First-principles data

Formula & Symmetry & Method & Theoretical bandgap energy [eV] \\
\hline
Mg4ZnCd3Hg4 & P-43m & PBEsol & 0.00 \\
TaWMo2Si8 & Pmmm & r2SCAN+SOC & 0.00 \\
Mg2BeP2 & P3m1 & HSE06 & 1.50 \\
BaMgSe2 & Cmcm & HSE06 & 2.84 \\